Calculated properties

* Mg2HfIn in P4/mmm: r2SCAN permittivity at 633 nm (ε1) 1.8, permittivity at 633 nm (ε2) 19
* Cu8Al2Ge in C2/m, no. 12: r2SCAN permittivity at 633 nm (ε1) -11, permittivity at 633 nm (ε2) 12
* PdPt2Ag in R-3m, no. 166: r2SCAN formation energy -0.04 eV/atom
* Cu2PdTe6 in P-31m: r2SCAN+rVV10 formation energy -0.13 eV/atom
* LaRhZn2 in Pmmn, no. 59: r2SCAN colour CIELAB (L*) 78, colour CIELAB (a*) 1, colour CIELAB (b*) 2, colour CIELAB (C*) 2
* LaMn2C2 in I4/mmm, no. 139: r2SCAN elastic constant (C11) 246 GPa, elastic constant (C12) 132 GPa, elastic constant (C13) 80.8 GPa, elastic constant (C33) 227 GPa, elastic constant (C44) 53.3 GPa, elastic constant (C66) 161 GPa
* C4H16I4N2O2Sn in P21/c, no. 14: r2SCAN+rVV10 electrons per atom (filled shells, I 5p) 5.5, band centre from the valence band top (filled shells, I 5p) -2.19 eV
* Pd5Si in C2/m, no. 12: r2SCAN bulk modulus 174 GPa
* K2MnS2 in Ibam, no. 72: r2SCAN+rVV10 shifted to the HSE06 gap onset of direct absorption at 1 per μm 3.86 eV, calculated onset above band gap 0.21 eV, onset of direct absorption at 10 per μm 4.06 eV, direct absorption at 589 nm 0.00 per μm, efficiency of an ideal solar cell 0.5 μm thick by direct absorption 0.2 %
* TlTiVO6 in P42nm: r2SCAN mean Bader charge (Tl) 1.72 e, mean Bader charge (Ti) 2.36 e, mean Bader charge (V) 2.40 e, mean Bader charge (O) -1.08 e
* W3Al2GeSi3 in C2, no. 5: r2SCAN absorption of a small sphere in water (400 to 700 nm) 6.6 μm²/μm³, absorption of a small sphere in water (700 to 1350 nm) 2.7 μm²/μm³
* AgV2(PO4)3 in R-3c: HSE06 calculated band gap 2.42 eV